First-principles data

Formula & System & Functional & Remark & Binding energy to the wall (positive if they attract) [eV] \\
\hline
a vacancy of O at the 180° domain wall on (100) in polar orthorhombic (Pca21) Hf0.5Zr0.5O2 & with the tetragonal pattern kept and the polar layers in register, cations ordered in planes that alternate along c, charge +2, defect at (0.25, 0.25, 0.25) of the non-polar parent's cell, 4-fold O site, one defect per 51 Å² of wall & LDA on r2SCAN+rVV10 geometries & not checked against measurements; the periodic cell distorts the wall's potential step; the wall slides freely from some places; the fixed cell favours places midway through a step; uncorrected for its images' field, which can attract the wall & 0.490 \\